We ran r2SCAN+U on CuFeSc2O5 (space group P-6m2) and found that its minimum directional electron effective mass is 1.88 m_0, its energy separation to the next conduction band at the CBM is 0.32 eV, its smallest vertical gap to the next band up among states near the conduction band edge is 0.14 eV, its magnitude of the exchange splitting of the conduction band edge is 0.00 eV, its mh* along the lightest direction is 2.59 m_0 and its energy separation to the next band at the valence band maximum is 0.06 eV.